{"compound": "wurtzite gallium nitride", "system": "Au incorporated on the Ga sublattice, charge 0, spin 1, about Cs symmetry, nucleus: N with 3 Ga at 1.93 to 1.95 Å and 1 Au at 2.20 Å, 2.2 Å from the atom with the most spin, mean of 2 alike", "method": "r2SCAN on HSE06 geometries", "remark": "the ground state is unsure; in a test radical the isotropic part was over 25% off the all-electron value", "isotropic ¹⁴N hyperfine coupling a [MHz]": 22.7, "axial ¹⁴N hyperfine coupling b (A∥ = a + 2b) [MHz]": 9.35}
{"compound": "step RuF5* → RuF4* + F* on F-precovered CsCl-type RuSi(110) (Ru/Si termination, 10.3 F nm⁻²)", "system": "A = 0.97 nm²", "method": "rev-vdW-DF2", "remark": "this method missed its lab check on clean surfaces' barriers; the layer has a lower arrangement that the search missed; the surface itself rearranges; counts from the reactant's rearranged layer; the top may be too high, as its layer is in a higher form than the reactant's; the search may have missed a lower arrangement of the layer; may include a further rebuilding of the surface; the layer is metastable; no saddle was found on the path", "energy of the proposed path's top less that on the clean surface, both relative to the gas [eV]": -0.11}
{"compound": "reactant complex of the gas-phase ligand exchange SiH(N(CH3)2)3 + BH3 → SiH2(N(CH3)2)2 + BH2N(CH3)2", "system": "singlet state", "method": "PW6B95-D3(BJ)//ωB97X-D3(BJ)", "remark": "not checked against measurements", "enthalpy at 298 K relative to the separated reactants [kJ/mol]": -127.5}
{"compound": "interstitial O in amorphous InGaZnO4 (cooled at 270 K/ps)", "system": "charge -2, as an oxide ion, with O bonded to Zn at 1.92 Å, Zn at 1.96 Å, Zn at 2.04 Å, In at 2.19 Å", "method": "r²SCAN", "remark": "a learned potential made the glass", "highest harmonic wavenumber of the defect's atoms, with the host held [cm-1]": 539, "Bader charge of that O [e]": -1.29}
{"compound": "amorphous In-Ga-Zn oxide (In:Ga:Zn = 3:2:1)", "system": "Ga atom (bonded to 5 O; 3.79 Å from the defect) at an O vacancy (charge +2; the missing O was bonded to 4 In; nearest metals In at 2.2 Å, In at 2.4 Å, In at 2.5 Å, In at 2.5 Å and In at 3.0 Å)", "method": "r²SCAN", "remark": "such values missed their lab check; a learned potential made the glass", "quadrupole coupling C_Q of ⁷¹Ga [MHz]": -16.0, "field-gradient asymmetry η": 0.75}
{"compound": "aqueous conversion of [Sn(C6H5O7)(OH)2(H2O)]⁻ (octahedral, singlet, ligand bound by 1 alcohol O and 2 carboxyl O, protonated at carboxyl O) to [Sn(C6H6O7)(OH)3(H2O)]⁻ (octahedral, singlet, ligand bound by 1 alcohol O and 1 carboxyl O, protonated at carboxyl O ×2)", "system": "balanced by liquid water; ligand, in any protonation state: citrate", "method": "r2SCAN-D4/SMD//B3LYP-D4 with no outer waters", "remark": "not checked against measurements", "standard Gibbs energy change at 25 °C [kJ/mol]": 26.7}
{"compound": "gas-phase protolysis MoH2Cp2 + CH3CH2OH → MoH(CH3CH2O)Cp2 + H2", "method": "r2SCAN-D4//ωB97X-D3(BJ)", "remark": "the same calculation in ωB97M-V missed its lab check on activation energies", "activation enthalpy at 298 K (from separated reactants, singlet path) [kJ/mol]": 199.0}
{"compound": "In-Ga-Zn oxide (amorphous, 1:1:4 metal atomic ratio)", "system": "Zn atom (neighbours O at 1.94, 2.03 and 2.04 Å; H at 1.69 Å; nearest metal Zn at 2.67 Å; 1.69 Å from the defect) at an O vacancy holding one H (charge +1; as H on metal; the missing O was bonded to 1 In and 3 Zn; nearest metals Zn at 1.8 Å, Zn at 1.8 Å, Zn at 2.0 Å, In at 2.4 Å and Ga at 3.6 Å)", "method": "r2SCAN ΔSCF", "remark": "not checked against measurements; a learned potential made the glass; without the cell's charged background, about 0.2 eV higher per unit of positive charge", "core-level Zn 2p binding-energy shift (relative to its element's mean in the defect-free film) [eV]": 0.97}